Computed values

Crystal  Space group  Method  V/N [Å^3/atom]
Li5URh6  Cmmm  r²SCAN  13.3